Simulation summary

| crystal | space group | theory | result |
|---|---|---|---|
| La2Pt4Zn3Ge | P-4m2 | r2SCAN meta-GGA | Fermi-level DOS including spin-orbit effects 0.51 per eV per atom |
| PtSnSi | R-3m | r2SCAN meta-GGA | Fermi-level DOS including spin-orbit effects 0.35 per eV per atom |
| La2Rh4ZnSb3 | P-4m2 | r2SCAN meta-GGA | Fermi-level DOS including spin-orbit effects 0.52 per eV per atom |
| Nb3W2Mo2 | P-1 | r2SCAN meta-GGA | Fermi-level DOS including spin-orbit effects 0.51 per eV per atom |
| Hf4MnPd3 | P4/mmm | r2SCAN meta-GGA | Fermi-level DOS including spin-orbit effects 0.73 per eV per atom |
| MoPd12Sn3 | P4/mmm | r2SCAN meta-GGA | Fermi-level DOS including spin-orbit effects 0.33 per eV per atom |
| Ir4PdGa5 | P4/mmm | r2SCAN meta-GGA | Fermi-level DOS including spin-orbit effects 0.21 per eV per atom |
| LaNiSb2 | I4/mmm | r2SCAN meta-GGA | Fermi-level DOS including spin-orbit effects 0.67 per eV per atom |
| FeAu5 | C2/m | r2SCAN meta-GGA | Fermi-level DOS including spin-orbit effects 0.43 per eV per atom |
| PdAg6Au | P-6m2 | r2SCAN meta-GGA | Fermi-level DOS including spin-orbit effects 0.24 per eV per atom |
| ScAu5 | C2/m | r2SCAN meta-GGA | Fermi-level DOS including spin-orbit effects 0.39 per eV per atom |
| Ca6Au5P | Cmmm | r2SCAN meta-GGA | Fermi-level DOS including spin-orbit effects 0.40 per eV per atom |
| Sr3Au4Zn7 | C2/m | r2SCAN meta-GGA | Fermi-level DOS including spin-orbit effects 0.39 per eV per atom |
| K2Ni2PuS4 | C2/m | r2SCAN meta-GGA | Fermi-level DOS including spin-orbit effects 0.51 per eV per atom |
| Y2PtGe2 | P4/mbm | r2SCAN meta-GGA | Fermi-level DOS including spin-orbit effects 0.42 per eV per atom |
| Ca2MgPtO6 | P21/c | r2SCAN meta-GGA | Fermi-level DOS including spin-orbit effects 0.33 per eV per atom; spin-orbit-corrected cohesive energy E_coh 4.94 eV per atom |
| IrPdPt2 | P4/mmm | r2SCAN meta-GGA | Fermi-level DOS including spin-orbit effects 1.63 per eV per atom |
| Cu3Au4Zn | I4/mmm | r2SCAN meta-GGA | Fermi-level DOS including spin-orbit effects 0.28 per eV per atom |
| V3W3B8 | Pmm2 | r2SCAN meta-GGA | Fermi-level DOS including spin-orbit effects 0.33 per eV per atom; spin-orbit-corrected cohesive energy E_coh 6.77 eV per atom |
| KLiUSe3 | P21/m | r2SCAN+rVV10 | Fermi-level DOS including spin-orbit effects 0.46 per eV per atom |
| HfZrCu | P4/mmm | r2SCAN meta-GGA | Fermi-level DOS including spin-orbit effects 0.48 per eV per atom; spin-orbit-corrected cohesive energy E_coh 5.31 eV per atom |
| Pd6Au2Sb | C2/m | r2SCAN meta-GGA | Fermi-level DOS including spin-orbit effects 0.55 per eV per atom |
| ScHf2Pt3 | Pmmn | r2SCAN meta-GGA | Fermi-level DOS including spin-orbit effects 0.50 per eV per atom; spin-orbit-corrected cohesive energy E_coh 6.38 eV per atom |
| ZrBi | P213 | r2SCAN meta-GGA | Fermi-level DOS including spin-orbit effects 0.46 per eV per atom |
| La2Ni2Te | P-6m2 | r2SCAN+rVV10 | Fermi-level DOS including spin-orbit effects 0.95 per eV per atom |
| Hf3Ni7As4 | C2/m | r2SCAN meta-GGA | Fermi-level DOS including spin-orbit effects 0.44 per eV per atom |
| Nb3V2W2 | C2/m | r2SCAN meta-GGA | Fermi-level DOS including spin-orbit effects 1.11 per eV per atom; spin-orbit-corrected cohesive energy E_coh 6.20 eV per atom |
| Ta6W2Mo | C2/m | r2SCAN meta-GGA | Fermi-level DOS including spin-orbit effects 0.87 per eV per atom |
| FeNiPt3 | C2/c | r2SCAN meta-GGA | Fermi-level DOS including spin-orbit effects 0.85 per eV per atom; spin-orbit-corrected cohesive energy E_coh 5.14 eV per atom |
| Ba2Cu3GaSn4 | P-4m2 | r2SCAN meta-GGA | Fermi-level DOS including spin-orbit effects 0.38 per eV per atom |
| La6CoNiSn2 | I4/mmm | r2SCAN meta-GGA | Fermi-level DOS including spin-orbit effects 0.49 per eV per atom |
| Ti2TaGe6 | C222 | r2SCAN meta-GGA | Fermi-level DOS including spin-orbit effects 0.31 per eV per atom |